Calculated properties

Formula; Space group; Functional; Remark; net magnetic moment μ [μ_B/atom]
hexagonal CaMg5N4; P6_3/mmc; r²SCAN; -; 0.0
trigonal Zr8Ge2C7; P-3m1; r²SCAN; -; 0.0
trigonal Sr8Mn7VSe8O48; P312; r2SCAN+U; the magnetic order is undecided; 0.1
rhombohedral Ti2PtBN; R-3m; r²SCAN; -; 0.0
orthorhombic Bi2MoO6; -; r²SCAN; -; 0.0
monoclinic Cs7AuSn8I8O48; C2; r²SCAN; -; 0.0
monoclinic Gd8OsTa7O32; C2; r²SCAN; the magnetic order is undecided; 0.1
trigonal SrCaIr4; P-3m1; r²SCAN; -; 0.0
triclinic Mg3Ti2O7; P-1; r²SCAN; -; 0.0
orthorhombic Pt3In2; Pnma; r²SCAN; -; 0.0
orthorhombic rubidium silicate; Cmce; r²SCAN; -; 0.0
orthorhombic VGaGe; Fdd2; r2SCAN+rVV10; -; 0.0
monoclinic LiHTeO4; Pc; r2SCAN+rVV10; -; 0.0
rhombohedral Na5Bi6Te12; R-3m; r2SCAN+rVV10; -; 0.0
tetragonal Zn3Te2Se; I-4m2; HSE06; -; 0.0
Cu6AuO8; P2/m; r²SCAN; the magnetic order is undecided; 0.0
CsAl7O2N6; I-4m2; r2SCAN+rVV10; -; 0.0
cubic LiHfIrSn; F-43m; r²SCAN; -; 0.0
cubic NaSr3Ge2Ta2O12; Pn-3m; r²SCAN; the magnetic order is undecided; 0.1
hexagonal ScTaN2; P6_3/mmc; r²SCAN; -; 0.0
trigonal Sc2WO6; P-31m; r²SCAN; -; 0.0
monoclinic Zr8Ga3C6; P2/m; r²SCAN; -; 0.0
Co9Ga8Sb2; I4/mmm; r²SCAN; the magnetic order is undecided; 0.1
rhombohedral RuRh2; R-3m; r²SCAN; -; 0.0
CsLuSc2Hf2N6; P-3m1; r²SCAN; -; 0.0
orthorhombic Sc2Si; Pnma; r²SCAN; -; 0.6
Cd2AlTaO6; R3; r²SCAN; -; 0.0
tetragonal LiPt2Ge; I4/mcm; r²SCAN; -; 0.0
tetragonal CaRuSi; P4/nmm; r²SCAN; -; 0.0
rhombohedral Pb3CdI8; R-3m; r2SCAN+rVV10; -; 0.0
triclinic Zr5Ti4N10; P-1; r²SCAN; -; 0.0
triclinic LaLu3Cr6O24; P-1; r²SCAN; -; 0.0